DFT results

(010)-oriented orthorhombic RuTeSe surface (space group Pmn21, no. 31), film thickness 18.5 Å
functional: DFT-PBE
remark: doubtful: it includes the strain energy of another functional's geometry
surface energy: 0.97 J/m²

monoclinic Zn4TeS2Se (space group Pm, no. 6)
functional: PBE+D3
remark: doubtful: it includes the strain energy of another functional's geometry
energy of mixing from Zn4S3Se and Zn4Te3Se in the Amm2 structure: 42.74 meV/atom

TaInS2 (space group P-6m2), (11-20) surface, 4.9 Å film
functional: DFT-PBEsol
density of states within about 0.2 eV of the Fermi level: 0.481 states/eV per atom

(110)-oriented B1 lithium chloride surface, film thickness 8.9 Å
functional: DFT-PBE
calculated smallest direct gap: 5.027 eV
lab value: bulk LiCl (NaCl structure, Fm-3m): band gap = 9.4 eV

tetragonal Ti2Pt2GeSi (space group P-4m2, no. 115), P-for-Ge substitution, 1 in every 4 substituted
functional: vdW-DF
remark: doubtful: it includes the strain energy of another functional's geometry
substitution energy: 0.60 eV

trigonal TaWSe2Te2 (space group P3m1, no. 156), neutral Te self-interstitial, 24-atom simulation cell
functional: rev-vdW-DF2
largest shift of a host atom: 2.320 Å

C15 YIr2, Zr-for-Y substitution, 1 in every 8 substituted
functional: DFT (r2SCAN)
substitution energy: 0.50 eV

(010)-oriented monoclinic Y2Sc3AlN6 surface (space group C2/m, no. 12), film thickness 4.9 Å
functional: DFT (LDA)
remark: doubtful: it includes the strain energy of another functional's geometry
surface energy: 3.05 J/m²

HfTi2Nb3C6 (space group C2/m)
functional: PW91
calculated band gap: 0.00 eV

(110)-oriented cubic CoPtAgAl surface (space group F-43m, no. 216), film thickness 8.6 Å
functional: MACE-MPA-0 (machine-learned potential)
surface energy: 1.15 J/m²

Al (space group Fm-3m), neutral H interstitial, 27-atom cell, from the pure elements
functional: PBE+D3
defect formation energy: 0.78 eV

orthorhombic HfTa2NbC4 (space group Cmmm, no. 65), neutral Hf monovacancy, 32-atom supercell, elemental reference states
functional: DFT-PBE
defect formation energy: 5.40 eV

Ruddlesden–Popper Sr3V2O7 (space group I4/mmm), N substituting for O (site 3 of 3), 14.3% N
functional: DFT (r2SCAN)
spin polarisation near the Fermi level: 69.27 %
net spin moment of the cell: 0.942 μB
largest spin moment on one atom: 0.570 μB

tetragonal AgBiMo2O8 (space group I-4, no. 82)
functional: hybrid DFT (HSE06)
calculated widest gap near the Fermi level: 3.341 eV
calculated gap between filled and empty levels: 3.341 eV

triclinic Ge4Si (space group P-1, no. 2), neutral Ge monovacancy (site 4 of 4), 30-atom simulation cell, Ge-rich chemical potentials
functional: WC
remark: doubtful: it includes the strain energy of another functional's geometry
defect formation energy: 2.55 eV

AuCuSn2 (space group P-3m1), (10-10) surface, 7.3 Å film
functional: DFT-PBEsol
density of states within about 0.2 eV of the Fermi level: 0.580 states/eV per atom

(0001)-oriented corundum-type indium(III) oxide surface (space group R-3c, no. 167), film thickness 9.7 Å
functional: DFT-PBEsol
electron affinity: 5.11 eV
lab value: In2O3 (Ia-3): electron affinity = 4.5 eV

cubic In3GaN4 (space group P-43m, no. 215)
functional: DFT-PBEsol
volume: 14.4 Å³ per atom

(11-20)-oriented trigonal CdZn2S2Se surface (space group P3m1, no. 156), film thickness 7.9 Å
functional: DFT-PBEsol
electron affinity: 3.98 eV

(010)-oriented monoclinic Ga2Al3P3As2 surface (space group Cm, no. 8), film thickness 3.9 Å
functional: DFT-PBEsol
ionization potential: 5.70 eV

MgZnSnGeO6 (space group R3)
functional: MACE-MPA-0 (machine-learned potential)
volume: 11.1 Å³ per atom

orthorhombic W5Mo (space group Cmmm, no. 65)
functional: DFT-PBE
density of states within about 0.2 eV of the Fermi level: 0.493 states/eV per atom

Mg2Si2As3P (space group C2)
functional: HSE06@PBE
calculated band gap: 1.77 eV

BaSrPt2Sb6 (space group C2), neutral Sb vacancy (site 2 of 3), 30-atom cell
functional: DFT-PBEsol
density of states within about 0.4 eV of the Fermi level: 0.460 states/eV per atom

orthorhombic STO (space group Amm2, no. 38), neutral O monovacancy (site 1 of 2), 40-atom supercell, elemental reference states
functional: vdW-DF2
remark: doubtful: it includes the strain energy of another functional's geometry
defect formation energy: 5.62 eV

monoclinic MoWReS6 (space group Cm, no. 8)
functional: PBE+D3(BJ)
energy of mixing from Mo2ReS6 and W2ReS6 in the Cm structure: -0.852 meV/atom

(100)-oriented tetragonal indium bismuthide surface (space group P4/nmm, no. 129), film thickness 14.7 Å
functional: DFT (LDA)
surface energy: 0.61 J/m²

(11-20)-oriented trigonal lithium aluminum disulfide surface (space group P3m1, no. 156), film thickness 7.5 Å
functional: PBEsol+D3
calculated band gap: 2.63 eV

hexagonal ZrTiRe4 (space group P63mc, no. 186)
functional: DFT-PBEsol
energy of formation: -0.26 eV per atom

(11-20)-oriented CuPt-ordered Ga2PAs surface, film thickness 5.9 Å
functional: DFT (r2SCAN)
remark: doubtful: it includes the strain energy of another functional's geometry
surface energy: 0.85 J/m²

zinc-blende GaSb (space group F-43m)
functional: r2SCAN+D4
energy of formation: -0.21 eV per atom
lab value: formation enthalpy = -41.8 kJ/mol (298 K)

Ti2MoAl (space group Fm-3m)
functional: AM05
density of states within about 0.2 eV of the Fermi level: 0.711 states/eV per atom
mean Fermi velocity: 3.163 10⁵ m/s